r2SCAN meta-GGA gives TlInB2O6 in R-3 (biaxial ε_∥ = -3%, (11-20) plane) a directional harmonic mean hole mass ⟨1/m_h*⟩⁻¹ of 1.277 m0, an energy relative to the unstrained structure of 16.04 meV/atom and a direction-averaged in-plane stress σ_ip (positive for tension) of -7.758 GPa.
N12 gives Zn3P2O8 in P-1 a directional harmonic mean hole mass ⟨1/m_h*⟩⁻¹ of 2.092 m0.